Compound & Space group & Case & Method & Remark & Result \\
\hline
InHCl & I4/mmm, #139 & pressurized to 2 GPa & r²SCAN & - & calculated smallest direct gap 2.988 eV \\
CuTaO$_{3}$ & R$\bar{3}$c, #167 & - & N12 & without LO-TO splitting & highest phonon wavenumber at q = 0 (without LO–TO splitting) 854 1/cm \\
wurtz-stannite Ag$_{2}$ZnSiS$_{4}$ & - & -2% (001) biaxial strain & GGA-PBEsol & - & strain energy E$_{s}$ 5.796 meV per atom; direction-averaged in-plane stress σ$_{ip}$ (positive for tension) -2.317 GPa \\
AlN & P6$_{3}$/mmc, #194 & - & MEAM (force field) & - & energy difference ΔE with respect to the wurtzite phase 222.7 meV per atom \\
Hg3Se2Te & C2 & - & GGA-PBEsol & - & lattice parameter a 7.703 Å; unit-cell parameter b 4.298 Å; lattice parameter c 9.823 Å; crystallographic density D$_{x}$ 9.063 g/cm³; average distance from each atom to its closest neighbor 2.579 Å; lattice parameter β (conventional cell) 91.16 ° \\
ordered AuMg$_{0.5}$Zn$_{0.5}$ & P4/mmm, #123 & - & PBEsol+SOC & - & calculated band-gap energy 0.00 eV \\
BiTeF & P63mc & - & r²SCAN & - & ε$_{s}$ 40.4 \\
Nb$_{2}$Mo$_{3}$Si & Cmmm, #65 & - & r²SCAN & - & crystallographic density D$_{x}$ 8.783 g/cm³; average distance from each atom to its closest neighbor 2.705 Å; lattice parameter a 4.354 Å; unit-cell parameter b 13.23 Å; lattice parameter c 3.293 Å; average distance from Nb to its 14 nearest neighbors 2.935 Å \\
IrNi2GaB & P4/mmm & - & vdW-DF-C09 & - & N(E) within ~0.2 eV of E$_{F}$ 0.535 states/eV per atom \\
BaSrZnMoO$_{6}$ & F$\bar{4}$3m, #216 & - & LDA+U & - & volume per atom 12.4 Å³ per atom \\
Ca$_{2}$Bi$_{2}$O$_{7}$ & C2/m, #12 & - & DFT-LDA & - & volume per atom 16.9 Å³ per atom \\
Cs$_{2}$Li$_{2}$Cd$_{2}$TeSe$_{3}$ & C2, #5 & - & HSE & - & calculated band-gap energy 2.52 eV \\
Ba$_{2}$GaSbO$_{6}$ & Fm$\bar{3}$m, #225 & - & DD-r2SCANH & - & calculated band-gap energy 3.07 eV \\
NiCu$_{2}$Si & I$\bar{4}$m2, #119 & - & r²SCAN & - & lowest optical-branch frequency at the BZ center (negative for an imaginary mode) 146.9 1/cm \\
ordered Mo$_{0.25}$W$_{0.75}$ & P2/m, #10 & using the TiW$_{3}$ cell parameters & HSE03+SOC & - & calculated band-gap energy 0.00 eV \\
CuSeO3 & P-1 & at 4 GPa & rVV10 & not the ground state & lowest optical-branch frequency at the BZ center (negative for an imaginary mode) 95.11 1/cm \\